Computed values

formula  system  method  remark  ΔE_form (ref. SiH4(g) and H2(g)) [eV]
SiH3SiH2 adsorbed on Mo(321) precovered with 6.3 I per nm²  1.11 nm² cell  r²SCAN+rVV10//rev-vdW-DF2  the same calculation in rev-vdW-DF2 missed its lab check on clean surfaces; the layer rearranges into a higher form than its reference, and a lower one may exist; an adsorbate has partly split  -2.01